Simulation summary

monoclinic Bi2Au2Ba (space group P21/m); DFT (r2SCAN); density ρ 10.90 g/cm^3; formation energy with respect to competing phases -9 meV/atom; cohesive energy 3.26 eV atom⁻¹; electronic DOS g(EF) 0.35 per eV per atom
triclinic Fe8Co3ZnO16 (space group P1); r2SCAN+U (remark: without LO-TO splitting); maximum zone-center phonon frequency (no LO-TO splitting) 692 1/cm
monoclinic ordered CuInSe1.5S0.5 (space group C2); hybrid DFT (HSE06); phonon thermal conductivity in the direction of highest conductivity at 300 K from HSE06 Boltzmann transport calculations 6.06 W/(m K)
monoclinic Nb2Ti3Ni3Li4O16 (space group Cm); r2SCAN+U; highest magnetic moment on any atom 1.67 μ_B; μ_0M_s 0.00 T; energy of the lowest non-ferromagnetic order relative to the ferromagnetic state -3 meV per magnetic atom
tetragonal Ta3B2 (space group P4/mbm), (111) facet; DFT (r2SCAN); surface energy γ 3.47 J/m2
trigonal HfCa2N2 (space group P-3m1); Eliashberg theory (on r2SCAN's linear response, with PBEsol's spin-orbit correction); linear specific heat coefficient γel (r2SCAN, incl. any SOC correction) 4.91 mJ/(mol K²); anisotropic Eliashberg Tc (r2SCAN, with any spin-orbit correction) 0.0 K; λep 0.23; Tc (isotropic Migdal–Eliashberg) 0.0 K; λ × mean-squared phonon energy from r2SCAN (SOC correction included, if any) 352 meV²; Allen-Dynes logarithmic average frequency ωln (r2SCAN, any SOC correction included) 29.3 meV
orthorhombic SnTa4C2 (space group Cmcm); DFT (r2SCAN); G-modulus 82 GPa; Young's modulus E 219 GPa
tetragonal MgBaSb2 (space group I4/mmm); r2SCAN+rVV10; B0 39 GPa